With PBEsol, we obtain for PdFe5Pt in Cm, No. 8 (remark: doubtful: the cell and its end members may not have kept one structure) an alloy formation enthalpy from the C2/m parent compounds PdPt6 and PdFe6 of -41.65 meV atom⁻¹.